crystal; space group; case; functional; result
NbCoAl5; P4/mmm, #123; V_Co[0] defect, 28 atoms/cell; r2SCAN+rVV10; density of states N(E) averaged over approximately E_F ± 0.4 eV 0.469 states/eV per atom
β-selenium dioxide; -; Fe_Se defect (site 1 of 2), 12.5% Fe doping; LDA+U; "total magnetic moment per cell 4.002 Bohr magnetons; maximum local spin moment 3.701 Bohr magnetons"
Ti3Ru4Al; I4/mmm, #139; (100) facet, 8.6 Å thick film; r²SCAN; work function 4.59 eV
CsRb2Ag3AsP; R3m, #160; -; PET-OMat-S (machine-learned potential); "speed of sound (shear waves, polycrystal) 1.061 km/s; Debye temperature from elastic constants 112.1 K"